Ru(EtCp) adsorbed on Ru(0001); rev-vdW-DF2 (remark: this method missed its lab check); formation energy (against Ru(s), CH4(g) and H2(g)) 5.88 eV
AlCl2 adsorbed on the Al/Co-terminated CoAl(110) surface; optB88-vdW//rev-vdW-DF2 (remark: the same calculation in rev-vdW-DF2 missed its lab check); formation energy (against Al(s), HCl(g) and H2(g)) -4.00 eV
c-[C(CH2CH3)(SiI2)CHCHCHCH] adsorbed on CoSi2(111) with Si termination; r²SCAN+rVV10//rev-vdW-DF2 (remark: the same calculation in rev-vdW-DF2 missed its lab check; some starts fell apart, so it may be short-lived); formation energy (against CH4(g), SiH4(g), HI(g) and H2(g)) 4.69 eV
MoCl* on Si-terminated tetragonal MoSi2(112) with O* preadsorbed at 12.1 nm⁻², 1.24 nm² surface supercell; rev-vdW-DF2 (remark: this method missed its lab check on clean surfaces; the surface itself rearranges; the layer rearranges into a higher form than its reference, and a lower one may exist; an adsorbed atom has sunk below the surface; the layer has a lower arrangement that the search missed; may include a further rebuilding of the surface); formation energy (against Mo(s), HCl(g) and H2(g)) 0.77 eV; change in adsorption energy from the clean surface (positive if weaker) 2.19 eV